First-principles data

A Zn atom (bonded to 3 O; to 4 O without the defect; 2.14 Å from the defect) at an O vacancy (charge 0; the missing O was bonded to 1 In and 3 Zn; nearest metals In at 1.4 Å, Zn at 1.7 Å, Zn at 2.1 Å, Zn at 2.4 Å and Ga at 3.7 Å) in a-InGaZnO4 (cooling rate 270 K/ps) was studied in HSE06 on r2SCAN geometries (remark: such values missed their lab check; a learned potential made the glass), where its nuclear quadrupole coupling constant C_Q of ⁶⁷Zn equals 41.2 MHz.